First-principles data

rev-vdW-DF2 run on Bi₄Sb₂Te₃ in P-3m1 finished: density = 8.03 g/cm3, energy above the convex hull of competing phases = 41 meV/atom
r²SCAN+rVV10 run on IrSc₃O(0 1 0) surface in Cmcm finished: surface energy σ = 1.51 J/m²